r2SCAN+rVV10 gives the band of the O-H stretch of OH bonded to two Hf (one mode per cell) at the reacting site before the step O-H* + SiMe3(NMe2) → O-SiMe3* + HNMe2 on amorphous HfO2 with a surface OH density of 6.7 nm⁻² (simulation cell of 1.2 nm²) (remark: one small patch, and a learned potential made the glass) a mean bond length ⟨r⟩ of the stretching bonds of 0.958 Å and a Cartesian interatomic force constant along the bond of 51.0 eV/Å².
rev-vdW-DF2 gives the band of the Hf-O stretch of O bonded to Hf (one mode per cell) at the reacting site after the step O-HfCl3* + O → O-HfOCl2* + Cl (earlier: HfCl4 binds at O-H and loses Cl as HCl) on hydroxylated α-cristobalite SiO2(101) (single silanols, 4.9 OH/nm²) (simulation cell of 1.6 nm²) (remark: the product may have lower forms) a mean bond length ⟨r⟩ of the stretching bonds of 1.953 Å.
rev-vdW-DF2 gives the band of the O-H stretch of hydrogen-bonded OH bonded to two Al and Ru (one mode per cell) at the reacting site after the step Ru(chd)(CO)3 → Ru(chd)(CO)2* + CO (chd = 1,3-cyclohexadiene) on hydroxylated α-Al2O3(0001), with 15.3 bridging OH per nm² (1.4 nm² cell) (remark: the product may have lower forms) a mean bond length ⟨r⟩ of the stretching bonds of 0.994 Å.
rev-vdW-DF2 predicts that the band of the O-H stretch of weakly hydrogen-bonded OH bonded to Ga and W (one mode per cell) at the reacting site after the step O-WF5* + H2O → O-WF4(OH)* + HF (earlier: WF6 binds at O-H and loses F as HF) on amorphous InGaZnO4 with a surface OH density of 6.9 nm⁻² (simulation cell of 1.2 nm²) (remark: one small patch, and a learned potential made the glass; the product may have lower forms) has a mean bond length ⟨r⟩ of the stretching bonds of 0.981 Å.
r2SCAN+rVV10 predicts that the band of the symmetric Mo-C stretch of CH2 bonded to C and three Mo (mixed with the skeletal bend at CH2 bonded to C and three Mo; skeletal bend at Mo bonded to C and 10 Mo; one mode per cell) at the reacting site after the step ZnEt2 → ZnEt* + Et* on bare Mo(110) surface (simulation cell of 1.1 nm²) (remark: the product may have lower forms) has a mean bond length ⟨r⟩ of the stretching bonds of 2.287 Å, a Cartesian interatomic force constant along the bond of 4.8 eV/Å² and a share of the assigned vibration in the band of 62 %.
r2SCAN+rVV10 gives the band of the Ge-H stretch of GeH bonded to three Ge (one mode per cell) at the reacting site before the step S-H* + MoO2Cl2 → S-MoO2Cl* + HCl on Ge(100)-(2×1) surface made up of H–Ge–Ge–SH dimers with all SH groups on one side of the row (simulation cell of 1.3 nm²) a mean bond length ⟨r⟩ of the stretching bonds of 1.542 Å and a Cartesian interatomic force constant along the bond of 15.1 eV/Å².
r2SCAN+rVV10 predicts that the band of the C-H stretch of CH bonded to two C and Ru (4 modes per cell) at the reacting site after the step C5H5* → C5H4* + H* (earlier: Cp is adsorbed alone) on bare Ru(0001) surface (simulation cell of 1.0 nm²) (remark: the product may have lower forms) has a mean bond length ⟨r⟩ of the stretching bonds of 1.085 Å and a Cartesian interatomic force constant along the bond of 32.6 eV/Å².
rev-vdW-DF2 predicts that the band of the N-H stretch of weakly hydrogen-bonded NH bonded to two Si (2 modes per cell) at the reacting site before the step Ru(chd)(CO)3 → Ru(chd)(CO)2* + CO (chd = 1,3-cyclohexadiene) on β-Si3N4(0001) with surface densities of 6.0 nm⁻² for NH2 and 6.0 nm⁻² for NH (simulation cell of 1.5 nm²) has a mean bond length ⟨r⟩ of the stretching bonds of 1.032 Å.
PBEsol gives the band of the Ge-Cl stretch of Cl bonded to Ge (one mode per cell) at the reacting site before the step Cl* + H* → HCl(g) (at two top atoms that face each other across a trough (Ge-Cl and Ge-H)) on otherwise H-covered Si(110) (1.3 nm² cell) a mean bond length ⟨r⟩ of the stretching bonds of 2.207 Å.
r2SCAN+rVV10 predicts that the band of the Al-Cl stretch of Cl bonded to Al and Mo (3 modes per cell) at the reacting site after the step MoOCl4 → MoOCl3* + Cl* on bare Al(111) surface (simulation cell of 1.1 nm²) (remark: the product may have lower forms) has a mean bond length ⟨r⟩ of the stretching bonds of 2.318 Å, a Cartesian interatomic force constant along the bond of 4.7 eV/Å² and a share of the assigned vibration in the band of 56 %.
PBEsol gives the band of the antisymmetric Al-N stretch of NH bonded to three Al (7 modes per cell) on AlN(10-10), with one F on each top Al and one H on each top N (simulation cell of 0.9 nm²) a mean bond length ⟨r⟩ of the stretching bonds of 1.892 Å.
rev-vdW-DF2 predicts that the band of the Ru-O stretch of O bonded to Ru (one mode per cell) at the reacting site after the step RuO4 → RuO3* + O* on bare Ir(111) surface (simulation cell of 1.0 nm²) (remark: the product may have lower forms) has a mean bond length ⟨r⟩ of the stretching bonds of 1.682 Å.
r2SCAN+rVV10 gives the band of the symmetric Rh-Ti stretch of Ti bonded to two Cl and four Rh (mixed with the symmetric Ti-Cl stretch of Cl bonded to Rh and Ti; one mode per cell) at the reacting site after the step TiCl3* → TiCl2* + Cl* (earlier: TiCl4 dissociates at its bond to Cl) on bare Rh(111) surface (simulation cell of 1.0 nm²) (remark: the product may have lower forms) a mean bond length ⟨r⟩ of the stretching bonds of 2.339 Å, a Cartesian interatomic force constant along the bond of 5.7 eV/Å² and a share of the assigned vibration in the band of 45 %.
r2SCAN+rVV10 gives the band of the symmetric Co-Mo stretch of Mo bonded to Cl, four Co and two O (mixed with the motion of the slab's own bonds; one mode per cell) at the reacting site after the step MoO2Cl2 → MoO2Cl* + Cl* on bare Co(0001) surface (simulation cell of 0.8 nm²) (remark: the product may have lower forms) a mean bond length ⟨r⟩ of the stretching bonds of 2.339 Å and a Cartesian interatomic force constant along the bond of 6.4 eV/Å².
r2SCAN+rVV10 gives the band of the antisymmetric Si-C stretch of CH3 bonded to Si (mixed with the rock of CH3 bonded to Si; 2 modes per cell) at the reacting site after the step O-H* + SiMe3(NMe2) → O-SiMe3* + HNMe2 on (-111) facet of monoclinic ZrO2 hydroxylated to 4.5 bridging OH sites per nm² (simulation cell of 1.3 nm²) (remark: the product may have lower forms) a mean bond length ⟨r⟩ of the stretching bonds of 1.867 Å, a Cartesian interatomic force constant along the bond of 14.6 eV/Å² and a share of the assigned vibration in the band of 53 %.
rev-vdW-DF2 gives the band of the Mo-O stretch of O bonded to Mo and W (mixed with the W-O stretch of O bonded to Mo and W; one mode per cell) at the reacting site after the step MoO2Cl2 → MoOCl2* + O* on bare W(110) surface (simulation cell of 1.1 nm²) (remark: the product may have lower forms) a mean bond length ⟨r⟩ of the stretching bonds of 1.896 Å.
r2SCAN+rVV10 gives the band of the symmetric C-H stretch of CH3 bonded to N (2 modes per cell) at the reacting site after the step SiMe3(NMe2) → SiMe3* + NMe2* on bare Cu(100) surface (simulation cell of 1.0 nm²) (remark: the product may have lower forms) a mean bond length ⟨r⟩ of the stretching bonds of 1.102 Å and a Cartesian interatomic force constant along the bond of 26.5 eV/Å².